DFT results

At the PBEsol+U level, the (110) face of K$_{2}$NiF$_{6}$ (Fm$\bar{3}$m) (11.4 Å film) shows a surface energy γ of 0.3 J/m^2.

According to SevenNet-0+D3(BJ) (machine-learned potential), Bi substituting for Te (site 1 of 5) in MgCd2ZnTe4 (C2) (1 in 16) has a substitution energy E$_{sub}$ of 1.2 eV.

According to rVV10, Sn2TiS4Te2 (C2/m) has a bulk modulus B of 29 GPa.

At the AM05 level, Zn substituting for Si in Mn3Si (Fm-3m) (1 in 8) (remark: doubtful) shows a density of electronic states g(E) within roughly 0.4 eV on either side of the Fermi level of 0.952 states/eV per atom, a degree of spin polarisation around E$_{F}$ of 75.98 %, a net spin magnetization integrated over the cell of 6.122 μB and a max. atomic spin moment m$_{s}$ of 2.537 μB.

According to DFT (r2SCAN), the (010) face of CsBr$_{3}$ (Pnma) (16.4 Å film) has a calculated E$_{gap}$ of 2.4 eV.

According to SevenNet-l3i5 (machine-learned potential), Zr$_{3}$Pd$_{3}$GeSi$_{2}$ (Imm2) has a bulk modulus B of 131 GPa.

According to PET-OMat-S (machine-learned potential), Mg5S3Se2 (Immm) has a formation energy from the elements of -1.3 eV per atom.

According to hybrid DFT (HSE06), the (11$\bar{2}$0) face of ordered Hg$_{0.2}$Zn$_{0.8}$Te (R3m) (8.7 Å film) has a conduction band minimum below the vacuum level of 3.5 eV.

At the DFT (r2SCAN) level, a neutral F interstitial in Zn8SeTe7 (Cm) (32-atom cell) shows a greatest distance moved by any host atom of 0.386 Å.

At the r2SCAN+rVV10 level, the (010) face of ordered Ta$_{0.6}$Nb$_{0.4}$C (Immm) (8.9 Å film) shows an E$_{vac}$ − E$_{F}$ of 3.5 eV.

According to DFT (r2SCAN), the (110) surface of CaAg2TeSe4 (Imma) (11.3 Å film) has an average nearest-neighbor distance ⟨d$_{NN}$⟩ of 2.710 Å, a vertical distance between the film's topmost and bottommost nuclei of 9.244 Å and a minimum atomic pair distance r$_{min}$ of 2.548 Å.

According to PET-MAD-S 1.6 (machine-learned potential), SrCaNF (R3m) has an average volume per atom of 17 A^3/atom.

According to r2SCAN+rVV10, a F substitutional on N (next to 4 Hf and 2 Zr) in ordered Hf$_{1.5}$Zr$_{0.5}$N (C2/m) (1 in 12) has a density of electronic states g(E) within roughly 0.4 eV on either side of the Fermi level of 0.579 states/eV per atom.

At the HISS level, Ni$_{2}$Sn (P6$_{3}$/mmc) shows a calculated E$_{gap}$ of 0.0 eV.

At the hybrid DFT (HSE06) level, a neutral native Y interstitial in YScN$_{2}$ (C2/m) (32-atom cell, from the pure elements) (remark: doubtful: it includes the strain energy of another functional's geometry) shows an E$_{f}$ of 8.2 eV.

According to DFT (LDA), the (010) face of La$_{6}$BiSe$_{5}$ (C2/m) (19.5 Å film) has a calculated E$_{gap}$ of 0.0 eV.

At the r2SCAN+D3(BJ) level, Te5S (P1) shows a bulk modulus B of 19 GPa.

According to LAK, La$_{3}$RhAl$_{3}$Ge$_{2}$ (P31m) has a density of electronic states g(E) within roughly 0.4 eV on either side of the Fermi level of 0.371 states/eV per atom.

At the vdW-DF-cx level, the (100) surface of MgPtGa3 (I4mm) (7.6 Å film) shows an E$_{vac}$ − E$_{F}$ of 3.9 eV.

According to optB88-vdW, rock salt HfC has a density of electronic states g(E) within roughly 0.4 eV on either side of the Fermi level of 0.132 states/eV per atom.

At the PET-OMat-S (machine-learned potential) level, the neutral N vacancy (site 2 of 4) in ZrTi$_{4}$NbN$_{6}$ (P2/m) (24-atom cell, from the pure elements) shows an E$_{f}$ of 2.4 eV.

At the hybrid DFT (HSE06) level, a neutral native Ag interstitial in Ag$_{4}$Zn$_{2}$Al (Cmmm) (28-atom cell) (remark: doubtful: the cells may differ in a second way, such as a distortion that only some of them made, so their differences needn't come from the stated change) shows a density of electronic states g(E) within roughly 0.4 eV on either side of the Fermi level of 0.221 states/eV per atom.

At the DFT (r2SCAN) level, Au substituting for Pd in ScPdP (P31m) (1 in 9) shows a unit-cell parameter a of 6.603 Å, a unit cell dimension c of 3.802 Å, an average distance from the dopant site to its 12 nearest neighbors of 2.858 Å and an atomic volume change ΔΩ/Ω$_{0}$ of 0.637 %.

According to DFT (PBEsol), Y4Sc3 (I4/mmm) has a density of electronic states g(E) within roughly 0.2 eV on either side of the Fermi level of 1.672 states/eV per atom.

At the HISS level, a neutral Al-on-Ga antisite (site 4 of 4) in Ga$_{4}$Al$_{3}$N$_{7}$ (Cm) (28-atom cell) shows a calculated maximum gap around the Fermi energy of 5.006 eV and a calculated gap between the highest occupied and lowest unoccupied levels of 5.006 eV.

According to hybrid DFT (HSE06), the (100) face of Ba$_{2}$MgF$_{6}$ (I4/mmm) (8.0 Å film) has a calculated E$_{gap}$ of 7.6 eV.

According to MACE-MPA-0 (machine-learned potential), a Cl substitutional on S in ordered AgInS$_{0.5}$Se$_{1.5}$ (C2) (1 in 4) has a substitution energy E$_{sub}$ of -0.3 eV.

At the hybrid DFT (HSE06) level, In substituting for Zn in Rh3Zn (I4/mmm) (1 in 8) shows a density of electronic states g(E) within roughly 0.4 eV on either side of the Fermi level of 0.508 states/eV per atom.

According to DFT (r2SCAN), CsLiPbSe2 (C2/m) has a formation energy from the elements of -1.1 eV per atom.

At the r2SCAN+rVV10 level, Hg substituting for Ga (site 2 of 3) in ScFe6Ga6 (C2/m) (1 in 12) (remark: doubtful: it includes the strain energy of another functional's geometry) shows a substitution energy E$_{sub}$ of 1.4 eV.

According to rVV10, an As substitutional on S in ordered Cd$_{0.25}$Zn$_{0.75}$S$_{0.5}$Te$_{0.5}$ (P$\bar{4}$m2) (1 in 8) (remark: doubtful: it includes the strain energy of another functional's geometry) has a substitution energy E$_{sub}$ of 1.9 eV.

At the hybrid DFT (HSE06) level, the (0001) surface of Pd3AuBi2Sb6 (R-3) (11.1 Å film) (remark: doubtful: it includes the strain energy of another functional's geometry) shows a surface energy γ of 0.8 J/m^2.